First-principles data

[DFT-PBEsol] CaCu5-type SrCu5 in #191, -3% biaxial strain in the (0001) plane, other dimensions held: softest optical mode frequency at q = 0 (negative if unstable) = 89.15 cm⁻¹
[DFT (LDA)] Bi3SbSe6 in #160: softest optical mode frequency at q = 0 (negative if unstable) = 22.70 cm⁻¹
[DFT-PBE] L10 NiFe, +1% biaxial strain in the (001) plane: softest optical mode frequency at q = 0 (negative if unstable) = 204.1 cm⁻¹
[DFT-PBEsol] NbRuSi in #216: softest optical mode frequency at q = 0 (negative if unstable) = 203.2 cm⁻¹
[MACE-MPA-0 (machine-learned potential)] TiHfCN in #123: softest optical mode frequency at q = 0 (negative if unstable) = 184.1 cm⁻¹
[PBE+D3(BJ)] silicon, 2D sheet: softest optical mode frequency at q = 0 (negative if unstable) = -141.9 cm⁻¹
[DFT (LDA)] ordered In0.5Ga0.5P0.5Sb0.5 in #25: softest optical mode frequency at q = 0 (negative if unstable) = 48.00 cm⁻¹
[MACE-MPA-0 (machine-learned potential)] YGaAl2N4 in #8: softest optical mode frequency at q = 0 (negative if unstable) = 103.8 cm⁻¹